Calculated properties

Calculations on Ba2SnGeN (space group P21/m) with r2SCAN+rVV10 yield an elastic constant C11 of 94.6 GPa, an elastic constant C12 of 19.0 GPa, an elastic constant C13 of 24.7 GPa, an elastic constant C22 of 86.9 GPa, an elastic constant C23 of 27.3 GPa and an elastic constant C33 of 66.7 GPa.

With r2SCAN, we obtain for trigonal TaCrFe4 (space group No. 164) an atomic volume of 13.2 Å³/atom.

Calculations on monoclinic SrPb2PuO6 (space group No. 12) with r2SCAN yield a conduction-band effective mass of 12.00 m0.

With r2SCAN, we obtain for orthorhombic Y2GeP (space group No. 63) a real relative permittivity (n² − k²) at 633 nm of 5.7 and an Im(ε) at 633 nm of 11.

With r2SCAN, we obtain for tetragonal YGeS (space group No. 139) a zz component of the S electric-field-gradient tensor in its principal axis system of -2.48 ×10²¹ V/m², an asymmetry parameter of the electric field gradient at S of 0.00, an absolute value of the nuclear quadrupole coupling constant of sulfur of 4.16 MHz and a highest-frequency S NQR line of 2.08 MHz.

Calculations on tetragonal Zr2Pd2Cu2InAl (space group No. 115) with r2SCAN yield an average atomic basin volume of zirconium from Bader analysis of 13.8 Å^3, an average atomic basin volume of palladium from Bader analysis of 21.6 Å^3, an average atomic basin volume of copper from Bader analysis of 16.0 Å^3, an average atomic basin volume of indium from Bader analysis of 18.7 Å^3 and an average atomic basin volume of aluminum from Bader analysis of 10.4 Å^3.

With r2SCAN, we obtain for tetragonal Y2AgAu4Ga3 (space group No. 115) a per-atom electron population of the occupied Ga(4s) states of 1.3, a DOS-weighted average of E − E_F over occupied Ga 4s states of -6.85 eV, a per-atom electron population of the occupied Ga(4p) states of 2.6 and a DOS-weighted average of E − E_F over occupied Ga 4p states of -3.32 eV.

With r2SCAN, we obtain for monoclinic BaCu3Ge2 (space group No. 12) a partial DOS of Ba 5d states at E_F per eV and Ba atom of 0.50, a partial DOS of Cu 3d states at E_F per eV and Cu atom of 0.13, a partial DOS of Ge 4s states at E_F per eV and Ge atom of 0.026 and a partial DOS of Ge 4p states at E_F per eV and Ge atom of 0.53.

With r2SCAN, we obtain for La2FeRhSi2 (space group P-4m2) a per-atom electron population of the occupied La(5d) states of 2.3, a DOS-weighted average of E − E_F over occupied La 5d states of -2.01 eV, a per-atom electron population of the occupied La(4f) states of 0.2, a DOS-weighted average of E − E_F over occupied La 4f states of -1.79 eV, a per-atom electron population of the occupied Fe(3d) states of 6.8 and a DOS-weighted average of E − E_F over occupied Fe 3d states of -2.19 eV.

Calculations on trigonal Ba3Fe2HfO9 (space group No. 164) with r2SCAN+U yield a formation energy of -2.67 eV per atom.

Calculations on K2Au2NpSe4 (space group C2/m) with r2SCAN+rVV10 yield a conduction-band effective mass of 5.80 m0.

Calculations on orthorhombic Rb3Pb2Br3Cl4 (space group No. 44) with r2SCAN+rVV10 yield an electron mass parallel to the a-axis of 0.14 m0 and an electron effective mass along c of 1.0 m0.

Calculations on monoclinic KBiTe2O8 (space group No. 15) with r2SCAN yield an average atomic basin volume of potassium from Bader analysis of 19.3 Å^3, an average atomic basin volume of bismuth from Bader analysis of 17.6 Å^3, an average atomic basin volume of tellurium from Bader analysis of 8.8 Å^3 and an average atomic basin volume of oxygen from Bader analysis of 14.2 Å^3.

Calculations on orthorhombic TlAgUTe3 (space group No. 63) with r2SCAN+rVV10 yield a formation energy of -0.66 eV per atom.

Calculations on monoclinic LaSiF7 (space group No. 14) with r2SCAN shifted to the HSE06 gap yield an index of refraction for b-polarized light (589 nm) of 1.42, an index of refraction at 589 nm almost perpendicular to the ab-plane of 1.43 and a refractive index at 589 nm in a direction 8° from the a axis of 1.44.

With r2SCAN, we obtain for rhombohedral NaBa3NpO6 (space group No. 167) an electron DOS effective mass of 8.9 m0, a N_c at room temperature of 6.7e+20 per cm³, an E(next same-spin CB) − E(lowest CB) of 0.00 eV, an energy separation to the opposite-spin conduction band minimum of 0.48 eV, an effective mass of a hole (m*_h) of 15 m0 and a valence-band density-of-states effective mass of 9.3 m0.

With r2SCAN+U, we obtain for Tl2CrF6 (space group P-3m1) an atomic volume of 15.7 Å³/atom.

With r2SCAN, we obtain for tetragonal PtCu6Ag (space group No. 123) a bulk modulus B_0 of 164 GPa.

With r2SCAN, we obtain for monoclinic Hf2GaSi (space group No. 11) a DOS at the Fermi level (SOC included) of 0.39 per eV per atom.

With r2SCAN+rVV10 shifted to the HSE06 gap, we obtain for orthorhombic SrGa2Se2S2 (space group No. 66) an a-axis refractive index at 589 nm of 2.55, an index of refraction for b-polarized light (589 nm) of 2.29 and a n (E ∥ c, λ = 589 nm) of 2.42.

With r2SCAN, we obtain for tetragonal Hf5Ru4Ir (space group No. 123) an atomic volume of 16.9 Å³/atom.

With r2SCAN+U, we obtain for ZnNiP2O7 (space group P-1) an elastic constant C11 of 245 GPa, an elastic constant C12 of 84.1 GPa, an elastic constant C13 of 33.7 GPa, an elastic constant C22 of 229 GPa, an elastic constant C23 of 45.5 GPa and an elastic constant C33 of 109 GPa.

Calculations on RaBi2O4 (space group C2/m) with HSE06 yield a calculated E_g (direct) of 3.70 eV, a calculated band-gap energy (incl. SOC) of 3.53 eV and a calculated minimum direct band gap with spin-orbit coupling of 3.55 eV.

Calculations on cubic Fr2CdFe(CN)6 (space group No. 225) with r2SCAN with spin–orbit coupling yield a SOC-induced valence-band spin splitting of 0.00 meV, a valence-band spin-splitting coefficient α of 0.00 eV Å, a SOC-induced conduction-band spin splitting of 0.00 meV and a spin-splitting coefficient α for conduction electrons of 0.00 eV Å.

Calculations on Hf6SnSb2 (space group P-62m) with r2SCAN yield a real relative permittivity (n² − k²) at 633 nm of -5.2 and an Im(ε) at 633 nm of 28.

With r2SCAN, we obtain for trigonal Ni3Cu2Al (space group No. 164) a first-neighbor distance r(Ni–Al) of 2.45 Å and a closest Cu–Cu contact distance of 2.50 Å.

With r2SCAN+U+rVV10, we obtain for Rb3K3CrI8 (space group C2/m) a μ_Cr of 3.79 Bohr magnetons.

With r2SCAN, we obtain for orthorhombic La3Ag3Zn8 (space group No. 71) a formation energy of -0.33 eV per atom.

Calculations on orthorhombic NaSb3O4Cl2 (space group No. 38) with r2SCAN yield a calculated minimum direct band gap with spin-orbit coupling of 2.91 eV.

With r2SCAN, we obtain for CaMg7 (space group Fm-3m) a ⟨q_Bader⟩(Ca) of 1.15 e and a ⟨q_Bader⟩(Mg) of -0.16 e.

With r2SCAN, we obtain for triclinic La2Sb2O7 (space group No. 1) an atomic volume of 15.1 Å³/atom.

With r2SCAN+rVV10, we obtain for hexagonal Fr3OI (space group No. 194) an electron DOS effective mass of 0.26 m0, a N_c at room temperature of 3.4e+18 per cm³, a spacing of the two lowest CBs of 1.18 eV, an effective mass of a hole (m*_h) of 9.6 m0, a valence-band density-of-states effective mass of 22 m0 and a valence band effective density of states N_v at room temperature of 2.6e+21 per cm³.